Calculated properties

Crystal; Space group; Case; Functional; Remark; Result
Pt5Zn3; Cmmm; -; TM; doubtful: it includes the strain energy of another functional's geometry; E_form -0.44 eV/atom
LaMnSiN; P4/nmm; spins alternating (001) planes; HSE06; -; "density of electronic states g(E) within roughly 0.4 eV on either side of the Fermi level 0.362 states/eV per atom; largest single-site spin moment (m_max) 3.015 μB"
Ba2AgAu4Sb3; P-4m2; +0.75% uniaxial strain parallel to [110]; MACE-MPA-0 (machine-learned potential); -; volume 26.9 Å³ per atom
Pb3Sn2HgSe6; C2/m; -; HSE12; -; volume 28.0 Å³ per atom
C4Cl6; C2/m; -; rVV10; -; m_h* (harmonic average over directions) 1.893 m_0
ZrPd6Bi; P4/mmm; -; BEEF-vdW; -; E_form -0.51 eV/atom
BiTe2; C2/m; -; r2SCAN+rVV10; doubtful: it includes the strain energy of another functional's geometry; E_form -0.16 eV/atom
Nb5Co2; I4/mmm; -; HSEsol; -; volume 15.3 Å³ per atom
Cs3TiF6; I4/mmm; -; SevenNet-l3i5+D3(BJ) (machine-learned potential); -; volume 23.1 Å³ per atom
K2NiF4-type Rb2ZnF4; -; -; evGW0@r2SCAN; -; computed bandgap energy 8.92 eV
CrCu3; I4/mmm; in the CrAl3 lattice; PBEsol; -; net magnetization 0.00 μB/atom
MgBe2Zn2S5; R3m; (10-10) biaxial strain, ε = -2%; GAM; -; volume 18.3 Å³ per atom
Ti2PtNiSi2; R3m; -; B3LYP; -; computed bandgap energy 1.81 eV
Ir2ZnAl; Pm-3m; -; r2SCAN; doubtful; density of electronic states g(E) within roughly 0.4 eV on either side of the Fermi level 0.229 states/eV per atom
CrCuPd6; P4/mmm; -; PBEsol; not the ground state; compression modulus 192 GPa
NbW3Se8; Imm2; -; r2SCAN+D3(BJ); -; E_form -0.70 eV/atom
Mg4Sn3GeAs8; P1; +2% uniaxial strain parallel to [001]; HSE06; -; "computed min. direct gap 1.325 eV; energy relative to the unstrained structure 2.018 meV/atom; uniaxial stress σ (positive in tension) 1.289 GPa"
Sc3Au2Zn2In2; Cm; in the Sc3Au2Al2Zn2 lattice; r2SCAN; -; compression modulus 132 GPa
Mg2PbZn2Te5; I-4m2; -; HSE06; -; "theoretical density 4.980 g/cm³; ⟨d_NN⟩ 2.765 Å; lattice parameter along the a axis 4.514 Å; unit-cell parameter c 33.53 Å; average nearest-neighbor distance at the 4-coordinate Pb site 3.130 Å"
Mn2PtPdNi2; P4/mmm; at 6 gigapascals; LDA; -; "density of electronic states g(E) within roughly 0.2 eV on either side of the Fermi level 1.398 states/eV per atom; near-E_F spin polarization 18.19 %; largest single-site spin moment (m_max) 2.969 μB; magnetocrystalline anisotropy K per atom (K > 0 for an easy axis) 0.272 meV/atom; magnetocrystalline anisotropy energy per unit volume (positive values favor an easy axis) 3.641 MJ/m³; μ_orb of the most magnetic element 0.016 μB"
Lu2OS2; P21/c; -; HSE06; -; computed min. direct gap 3.924 eV
Zr4Ti4CdAg3; I4mm; -; PBEsol; -; volume 18.7 Å³ per atom
CsHTe; P2_1/m; -; HSE06; -; mean first-shell distance at the Te site 1.665 Å
V3Ag; Pm-3m; at 7.5 gigapascals; r2SCAN+rVV10; -; "density of electronic states g(E) within roughly 0.2 eV on either side of the Fermi level 1.563 states/eV per atom; Fermi-surface average of v_F 2.538 10⁵ m/s"
Co2ZrSi2; I4/mmm; -3% uniaxial strain parallel to [100]; LDA; -; "density of electronic states g(E) within roughly 0.2 eV on either side of the Fermi level 0.456 states/eV per atom; energy relative to the unstrained structure 10.13 meV/atom; uniaxial stress σ (positive in tension) -8.195 GPa"
Cr2NiAg; P4/mmm; -; HSE06; -; "density of electronic states g(E) within roughly 0.4 eV on either side of the Fermi level 0.592 states/eV per atom; largest single-site spin moment (m_max) 3.563 μB"
MgLa3O; Pmmm; -; SevenNet-0 (machine-learned potential); -; E_form -1.12 eV/atom
C52H32N6; P-1; at 1 gigapascals; HSE06+D3; -; computed min. direct gap 2.357 eV
Sc2BiSbSe6; Cm; [001], [010] shear strain component = +1.5%; MACE-MPA-0+D3(BJ) (machine-learned potential); -; "energy relative to the unstrained structure 0.469 meV/atom; tangential stress 0.400 GPa"
CS2; Pnma; -; vdW-DF3-opt2; -; lowest ω_opt(Γ) (< 0 if imaginary) 26.20 cm⁻¹
C14H18Br2At2N2; P-1; at 1.5 gigapascals; r2SCAN; doubtful; electron effective mass 4.53 m_0
TiCr2AlC2; P6_3/mmc; +2% uniaxial strain parallel to [0001]; PBEsol; -; average Poisson strain -0.656 %